First-principles data

DFT (r2SCAN) gives the Al2 Be1 N4 Sn1 (102) surface (I-42m) an IP of 5.16 eV.